Simulation summary

compound  system  theory  remark  result
gaseous GaH2  name: gallium dihydride  r²SCAN-D4//ωB97X-D3(BJ)  not checked against measurements  vertical ionization energy 8.16 eV; adiabatic ionization energy 7.16 eV; vertical electron affinity 0.67 eV; adiabatic electron affinity 1.10 eV; anion vertical detachment energy 1.45 eV
gaseous AlCl2(OSiH3)  name: dichloro(siloxo)aluminium  r²SCAN-D4//ωB97X-D3(BJ)  not checked against measurements  vertical ionization energy 10.50 eV; adiabatic ionization energy 10.35 eV; adiabatic electron affinity 1.28 eV; anion vertical detachment energy 2.63 eV
gaseous Pd(acac)2  name: bis(acetylacetonato)palladium  ωB97M-V//ωB97X-D3(BJ)  not checked against measurements  vertical ionization energy 8.12 eV; adiabatic ionization energy 7.83 eV; adiabatic electron affinity 1.17 eV; anion vertical detachment energy 2.34 eV
gaseous SrH2  name: strontium dihydride  B2GP-PLYP-D3(BJ)//ωB97X-D3(BJ)  not checked against measurements  vertical ionization energy 7.53 eV; adiabatic ionization energy (the cation is rearranged) 5.13 eV; vertical electron affinity 0.57 eV; adiabatic electron affinity 0.67 eV; anion vertical detachment energy 0.75 eV
gaseous PH2  name: phosphorus dihydride  PBE0-D3(BJ)//ωB97X-D3(BJ)  not checked against measurements  vertical ionization energy 9.99 eV; adiabatic ionization energy 9.99 eV; vertical electron affinity 1.12 eV; adiabatic electron affinity 1.14 eV; anion vertical detachment energy 1.13 eV
gaseous CF3CH2CH3  name: 1,1,1-trifluoropropane  r²SCAN-D4//ωB97X-D3(BJ)  this method's mean absolute error is over its lab check's limit  vertical ionization energy 12.19 eV
gaseous CHFCl2  name: dichlorofluoromethane  PBE0-D3(BJ)//ωB97X-D3(BJ)  -  vertical ionization energy 11.55 eV; adiabatic ionization energy 11.08 eV
gaseous SbF2  name: antimony difluoride  PBE0-D3(BJ)//ωB97X-D3(BJ)  not checked against measurements  vertical ionization energy 8.81 eV; adiabatic ionization energy 8.70 eV; vertical electron affinity 1.18 eV; adiabatic electron affinity 1.34 eV; anion vertical detachment energy 1.46 eV
gaseous PCl2(SH)  name: dichloro(sulfanyl)phosphine  ωB97M-V//ωB97X-D3(BJ)  not checked against measurements  vertical ionization energy 9.83 eV; adiabatic ionization energy 9.27 eV; adiabatic electron affinity 1.35 eV; anion vertical detachment energy 3.32 eV
gaseous InCl(NMe2)2  name: chlorobis(dimethylamido)indium  B2GP-PLYP-D3(BJ)//ωB97X-D3(BJ)  not checked against measurements  vertical ionization energy 7.94 eV; adiabatic ionization energy 7.54 eV; adiabatic electron affinity 1.23 eV; anion vertical detachment energy 2.22 eV
gaseous SbH2Ph  name: dihydrido(phenyl)antimony  B2GP-PLYP-D3(BJ)//ωB97X-D3(BJ)  not checked against measurements  vertical ionization energy 9.04 eV; adiabatic ionization energy 8.29 eV
gaseous PdCp(OH)  name: (cyclopentadienyl)(hydroxo)palladium  r²SCAN-D4//ωB97X-D3(BJ)  not checked against measurements; a ground state's spin is unsure  vertical ionization energy 7.46 eV; adiabatic ionization energy 7.22 eV; vertical electron affinity 1.10 eV; adiabatic electron affinity 1.70 eV